According to PET-OMat-S (machine-learned potential), BiTeSeCl4 (P-1) (remark: doubtful: it includes the strain energy of another functional's geometry) has an E_mix (ref. BiTe2Cl4 and BiSe2Cl4, both P-1) of -20.24 meV per atom.

According to rev-vdW-DF2, Bi2TeSe3Cl8 (P1) has an E_mix (ref. BiTe2Cl4 and BiSe2Cl4, both P-1) of -10.37 meV per atom.